r²SCAN+rVV10//rev-vdW-DF2 predicts that CH$_2$CCH(ads) → CHCCH(ads) + H(ads) on hexagonal MoSi$_2$(10$\bar{1}$1) (Si termination) (remark: the same calculation in rev-vdW-DF2 missed its lab check) has a reaction barrier measured from the adsorbed reactant of 0.65 eV.
RPBE//rev-vdW-DF2 gives the decomposition of surface-bound SiCl$_2$ to surface-bound SiCl and chlorine adatom on Ru(0001) a reaction barrier measured from the adsorbed reactant of 0.12 eV and a transition-state level on the energy profile, with the gas-phase reactant as zero of -2.37 eV.
rev-vdW-DF2 gives the reaction Al(C2H5)(acac)* → Al(acac)* + C2H5* on Al-terminated θ-CuAl2(001) (acac: acetylacetonate) (remark: this method missed its lab check) a reaction barrier measured from the adsorbed reactant of 1.18 eV.
rev-vdW-DF2 gives surface decomposition of SiCl$_2$F* to SiCl$_2$* + F* on the Si termination of TiSi$_2$(111) in the C54 phase (remark: this method missed its lab check) a reaction barrier measured from the adsorbed reactant of 0.44 eV.
optB88-vdW//rev-vdW-DF2 predicts that the loss of I from Al(N(CH$_3$)$_2$)I* forming Al(N(CH$_3$)$_2$)* and I* over Al$_3$Ta(110) (Al-terminated) (remark: the same calculation in rev-vdW-DF2 missed its lab check; the top lies below the separated reactants or products) has a reaction barrier measured from the adsorbed reactant of 0.64 eV.
optB88-vdW//rev-vdW-DF2 predicts that the decomposition of surface-bound CCHCHCHCCC to surface-bound CCCHCHCCC and hydrogen adatom on Mo(110) (remark: the same calculation in rev-vdW-DF2 missed its lab check; the barrier may be far too high, as the path may not begin at the reactant's lowest pose) has a reaction barrier measured from the adsorbed reactant of 0.57 eV.
rev-vdW-DF2 predicts that the decomposition of surface-bound CH$_3$CH$_2$CHC to surface-bound CH$_3$CHCHC and hydrogen adatom on Ir(211) (remark: this method missed its lab check) has a reaction barrier measured from the adsorbed reactant of 0.55 eV.
RPBE//rev-vdW-DF2 gives the reaction CH2CHNH2* → CHCHNH2* + H* on Si-terminated NiSi2(111) a reaction barrier measured from the adsorbed reactant of 1.17 eV and a transition-state level on the energy profile, with the gas-phase reactant as zero of 0.91 eV.
RPBE//rev-vdW-DF2 gives the decomposition of surface-bound BBB to surface-bound B2 and boron adatom on Rh(211) (remark: the surface itself rearranges; the saddle has no imaginary mode on a rigid slab) a reaction barrier measured from the adsorbed reactant of 0.55 eV.
optB88-vdW//rev-vdW-DF2 gives the reaction AlH(CH3)2* → AlH(CH3)* + CH3* on Al-terminated γ-TiAl(110) (remark: the same calculation in rev-vdW-DF2 missed its lab check; only an estimate, as no saddle converged) a reaction barrier measured from the adsorbed reactant of 0.29 eV and a transition-state level on the energy profile, with the gas-phase reactant as zero of -1.21 eV.
rev-vdW-DF2 predicts that the reaction Ta(N(CH3)2)(NH)* → Ta(N(CH3)2)N* + H* on N-terminated ε-TaN(10-11) (remark: this method missed its lab check) has a reaction barrier measured from the adsorbed reactant of 0.70 eV.
r²SCAN+rVV10//rev-vdW-DF2 predicts that CH$_2$CCC(ads) → CH$_2$C(ads) + C2(ads) on mixed-terminated (Co/Si) CoSi(100) (remark: the same calculation in rev-vdW-DF2 missed its lab check; the slab's lower magnetic state isn't used) has a reaction barrier measured from the adsorbed reactant of 1.18 eV.
RPBE//rev-vdW-DF2 gives cyclo[CH$_2$CHCHCHCHCH]* decomposition to C$_6$H$_6$* and adsorbed atomic hydrogen on the (110) surface of tungsten a reaction barrier measured from the adsorbed reactant of 0.09 eV.
rev-vdW-DF2 gives loss of one H atom from adsorbed CH$_2$C to the surface, forming CHC* and H*, on Si-terminated Mo$_3$Si(110) (remark: this method missed its lab check) a reaction barrier measured from the adsorbed reactant of 1.10 eV.
rev-vdW-DF2 gives dissociation of adsorbed RuF5 into RuF4* and F* on Al-terminated RuAl(100) (remark: this method missed its lab check; it probably has a faster way to split) a reaction barrier measured from the adsorbed reactant of 0.65 eV and a transition-state level on the energy profile, with the gas-phase reactant as zero of -8.28 eV.
optB88-vdW//rev-vdW-DF2 gives the reaction AlCpI* → AlI* + (Cp)* on Al-terminated Al3Ti(110) (remark: the same calculation in rev-vdW-DF2 missed its lab check) a reaction barrier measured from the adsorbed reactant of 0.54 eV.
RPBE//rev-vdW-DF2 gives CH$_3$OH* → CH$_3$* + OH* on Si-terminated tetragonal WSi$_2$(112) (remark: a structure isn't fully relaxed) a reaction barrier measured from the adsorbed reactant of 0.79 eV and a transition-state level on the energy profile, with the gas-phase reactant as zero of 0.58 eV.
r²SCAN+rVV10//rev-vdW-DF2 predicts that the reaction Rh(CH3CH(CH2)CH3)F3* → Rh(CH3CH(CH2)CH3)F2* + F* on Al/Rh-terminated RhAl(110) (remark: the same calculation in rev-vdW-DF2 missed its lab check) has a reaction barrier measured from the adsorbed reactant of 0.43 eV.
r²SCAN+rVV10//rev-vdW-DF2 gives the elementary step cyclo[CCHCHCHCH]* → cyclo[CCCHCHCH]* + H* on the Al/Ni-terminated NiAl(110) surface (remark: the same calculation in rev-vdW-DF2 missed its lab check) a reaction barrier measured from the adsorbed reactant of 0.71 eV.
optB88-vdW//rev-vdW-DF2 gives the reaction SiH2I2* → SiHI2* + H* on Si-terminated CoSi2(111) precovered with 4.0 (Cp) per nm² (1.49 nm² cell) (remark: the same calculation in rev-vdW-DF2 missed its lab check on clean surfaces' barriers) a reaction barrier measured from the adsorbed reactant of 1.02 eV and a transition-state level on the energy profile, with the gas-phase reactant as zero of 0.29 eV.
optB88-vdW//rev-vdW-DF2 predicts that the splitting of SiH$_2$CH$_3$* into CH$_3$* and SiH$_2$* on the Mo$_5$Si$_3$(110) surface with silicon as the outermost layer (remark: the same calculation in rev-vdW-DF2 missed its lab check) has a reaction barrier measured from the adsorbed reactant of 1.84 eV.
rev-vdW-DF2 gives the reaction CH3CH(CH3)NCH* → CH3CH(CH3)NC* + H* on Ni(111) (remark: this method missed its lab check) a reaction barrier measured from the adsorbed reactant of 0.76 eV.